Calculated properties

| Compound | System | Method | Remark | Result |
|---|---|---|---|---|
| the reaction Mo(CH2CHCH2)Cp(CO)2* → MoCp(CO)2* + CH2CHCH2* on Mo(321) precovered with 6.6 CO per nm² | 1.67 nm² cell | harmonic transition-state theory on r²SCAN+rVV10//rev-vdW-DF2 | the same calculation in rev-vdW-DF2 missed its lab check on clean surfaces' barriers; an adsorbate's ring lies on the surface, and has nearly left its metal; the barrier may be far too high, as the path may not begin at the reactant's lowest pose; the saddle is mainly another motion than the bond's breaking; may be too fast, as any rise to the separated fragments isn't counted | log10 of the forward rate constant in s⁻¹ (200 °C) 7.1; log10 of the forward rate constant in s⁻¹ (300 °C) 8.2; log10 of the forward rate constant in s⁻¹ (400 °C) 9.0 |
| the reaction Al(CH3)3* → Al(CH3)2* + CH3* on Rh(211) precovered with 5.6 Cl per nm² | 1.07 nm² cell | harmonic transition-state theory on rev-vdW-DF2 | this method missed its lab check on clean surfaces' barriers; a bond is so stretched that an adsorbate may be little more than its pieces; an adsorbed state may be short-lived; it may split as it lands; the saddle has no imaginary mode on a rigid slab; the layer rearranges into a higher form than its reference, and a lower one may exist; may be too fast, as any rise to the separated fragments isn't counted | log10 of the forward rate constant in s⁻¹ (200 °C) 12.0; log10 of the forward rate constant in s⁻¹ (300 °C) 12.1; log10 of the forward rate constant in s⁻¹ (400 °C) 12.2 |
| reaction Ir(EtCp)(chd)* + O* → Ir(cyclo[C(CHCH3)CHCHCHCH])(chd)* + OH* on Ir(211) precovered with 7.7 O per nm² | 1.82 nm² cell, chd: 1,3-cyclohexadiene | harmonic transition-state theory on rev-vdW-DF2 | this method missed its lab check on clean surfaces' barriers; an adsorbate's ring lies on the surface, and has nearly left its metal; may be too fast, as any rise to the separated fragments isn't counted | log10 of the forward rate constant in s⁻¹ (200 °C, per site at unit coverages) -2.0; log10 of the forward rate constant in s⁻¹ (300 °C, per site at unit coverages) 0.6; log10 of the forward rate constant in s⁻¹ (400 °C, per site at unit coverages) 2.5 |
| the reaction Ru(C6H6)(tmm)* → Ru(C6H6)* + tmm* on Ru(0001) precovered with 10.1 H per nm² | 1.59 nm² cell, tmm: trimethylenemethane | harmonic transition-state theory on RPBE//rev-vdW-DF2 | the barrier may be too high, as the path starts above the reactants' lowest state; the search may have missed a lower arrangement of the layer; the path may rise further; only an estimate, as no saddle converged; may be too fast, as any rise to the separated fragments isn't counted; the reactant is unbound in this method, so this means little | log10 of the forward rate constant in s⁻¹ (200 °C) 8.7; log10 of the forward rate constant in s⁻¹ (300 °C) 9.4; log10 of the forward rate constant in s⁻¹ (400 °C) 9.9 |
| CH<sub>3</sub>C(CH<sub>2</sub>)NC(CH<sub>3</sub>)NCH(CH<sub>2</sub>)CH<sub>2</sub>(ads) → CH<sub>2</sub>CH(CH<sub>2</sub>)NC(CH<sub>3</sub>)NC(CH<sub>2</sub>)CH<sub>2</sub>(ads) + H(ads) on Al-terminated NiAl(100) | - | harmonic transition-state theory on r²SCAN+rVV10//rev-vdW-DF2 | the same calculation in rev-vdW-DF2 missed its lab check on barriers | log10 of the forward rate constant in s⁻¹ (200 °C) 6.6; log10 of the forward rate constant in s⁻¹ (300 °C) 7.8; log10 of the forward rate constant in s⁻¹ (400 °C) 8.6; log10 of the backward rate constant in s⁻¹ (300 °C, per site at unit coverages) 1.7 |
| reaction AlH(N(CH3)3)* → AlH* + N(CH3)3* on Al-terminated D023-ZrAl3(110) | - | harmonic transition-state theory on optB88-vdW//rev-vdW-DF2 | the same calculation in rev-vdW-DF2 missed its lab check on barriers | log10 of the forward rate constant in s⁻¹ (200 °C) 7.2; log10 of the forward rate constant in s⁻¹ (300 °C) 8.3; log10 of the forward rate constant in s⁻¹ (400 °C) 9.1; log10 of the backward rate constant in s⁻¹ (300 °C, per site at unit coverages) 7.1 |
| the reaction CuI* + H* → Cu* + HI* on Al-terminated θ-CuAl2(001) precovered with 19.2 H per nm² | 1.46 nm² cell | harmonic transition-state theory on RPBE//rev-vdW-DF2 | the layer rearranges into a higher form than its reference, and a lower one may exist; the path's real top is probably higher; only an estimate, as no saddle converged | log10 of the forward rate constant in s⁻¹ (200 °C, per site at unit coverages) -5.6; log10 of the forward rate constant in s⁻¹ (300 °C, per site at unit coverages) -2.5; log10 of the forward rate constant in s⁻¹ (400 °C, per site at unit coverages) -0.3 |